Computed values

Q: What does DFT (r2SCAN) give for the (001) surface of MoSi2-type Ti2Pd in I4/mmm (ending in half a plane of Pd over Ti)?
A: The workfunction is 4.2 eV.

Q: What does r²SCAN with HSE06 band edges give for F incorporated on the O sublattice in Bi4 Ca1 O9 in P2/c (Wyckoff site 4g, x = 0.27, y = 0.05, z = 0.95) (remark: further charges may be stable)?
A: The (+1/−1) defect level above the top of the valence band is 1.28 eV and the (+1/−1) defect level below the bottom of the conduction band is 0.91 eV.

Q: What does DFT (r2SCAN) give for plutonium monosulfide in R-3m?
A: The formation enthalpy is -2.2 eV/atom.
Experiment gives PuS (Fm-3m) a formation enthalpy of -105 kcal/mol (298 K).

Task: estimate the hybrid DFT (HSE06) result for Cl incorporated on the O sublattice in As2 Ge1 O4 in P21/c (Wyckoff position 4e at (0.46, 0.11, 0.75)) (remark: further charges may be stable).
Answer: (+1/−1) defect level above the top of the valence band 2.15 eV and (+1/−1) defect level below the bottom of the conduction band 1.83 eV